Computed values

With r2SCAN meta-GGA, we obtain for Y5Ir2Bi in I4/mcm a spin polarization of the current (negative for minority spin) of 0.00 %, a smallest principal plasma frequency of 2.11 eV, an intraband plasma frequency maximised over crystal directions of 2.26 eV, a resistivity–mean free path product of 25.5 10⁻¹⁶ Ω m², a minimum ρλ over the transport axes of 25.0 10⁻¹⁶ Ω m² and a resistivity scaling figure of merit ρ_0 × λ (worst axis) of 26.8 10⁻¹⁶ Ω m².